Bi$_{2}$FeAlO$_{6}$ (R3, #146) by DFT (PBEsol) (remark: not the ground state; doubtful) => reciprocal of the direction-averaged inverse hole effective mass 4.891 m₀
BiScO3 (P3m1) by DFT (PBE) (remark: doubtful) => reciprocal of the direction-averaged inverse hole effective mass 0.469 m₀
SnGeO2 (P4mm) by DFT (PBE) => reciprocal of the direction-averaged inverse hole effective mass 1.152 m₀
SiCO$_{4}$ (P2, #3), -3.6% biaxial strain in the (010) plane by DFT (PBEsol) (remark: doubtful) => reciprocal of the direction-averaged inverse hole effective mass 3.209 m₀, total energy per atom referenced to zero strain 21.77 meV per atom